First-principles data

AlB2-type yttrium diboride, Zr_{Y}, 1 in 8 by DFT-r2SCAN => density of states N(E) averaged over approximately EF ± 0.4 eV 0.273 states/eV per atom
trigonal ordered Sn0.125Ge0.25Si0.625 (space group P3m1, trigonal), Ga_{Ge} (next to 1 Ge and 3 Si), 1 in 8 by DFT (LDA) => density of states N(E) averaged over approximately EF ± 0.4 eV 0.095 states/eV per atom